Computed values

orthorhombic AgCOBr (Pmn2<sub>1</sub>, #31) by rVV10 -> theoretical bandgap 2.42 eV
rhombohedral In<sub>3</sub>P<sub>2</sub> (R-3m, #166), on the lattice of In3As2 by HSE06 (remark: without LO-TO splitting) -> highest phonon wavenumber at q = 0 (without LO–TO splitting) 196 cm⁻¹
cubic BaSrCrTaO<sub>6</sub> (F-43m, #216), at 4 GPa by MACE-MPA-0 (machine-learned potential) (remark: not the ground state) -> lowest optical-branch frequency at the BZ center (negative for an imaginary mode) 34.08 cm⁻¹
Sr2AuSb (Fm-3m) by PBEsol on HSE06 bands with spin–orbit coupling -> electron mobility (directional average, 300 K) 332.1 cm2/V·s, isotropically averaged hole mobility (T = 300 K) 398.4 cm2/V·s
Rb2Na2HgAs2 (R-3m) by HSE06 -> lowest optical-branch frequency at the BZ center (negative for an imaginary mode) 29.30 cm⁻¹
triclinic AlGa<sub>3</sub>O<sub>4</sub> (P1, #1) by vdW-DF2 -> average volume per atom 16.5 A^3/atom
tetragonal HfCuSiP (P4/nmm, #129) by r²SCAN -> average volume per atom 14.9 A^3/atom
orthorhombic Cd<sub>3</sub>HgTe<sub>4</sub> (Pmm2, #25) by TASK -> theoretical E<sub>g</sub> (direct) 1.211 eV; vs measured: Cd0.75Hg0.25Te (alloy, F-43m): optical gap = 1.15 eV (film, electrodeposited as x = 0.72, annealed at 300 C with Hg loss, optical absorption)